PBE0-D3(BJ)/SMD//B3LYP-D4 gives the scission of the Si-N bond of Si(NHSiH3)2F-NHSiH3 (a Si3N4 model cluster) by HF2⁻ in aqueous solution (3 further explicit waters, etchant at 1 mol/L, associative path) (remark: this method missed its lab check; ωB97M-V's Si-N barriers are far below those from measured etch rates) a Gibbs energy of activation at 25 °C taken as the largest increase from the reactants or any preceding minimum of 45.7 kJ mol⁻¹ and a common logarithm of the transition-state theory (TST) rate per bond per second in 1 molar etchant at 25 °C of 4.8.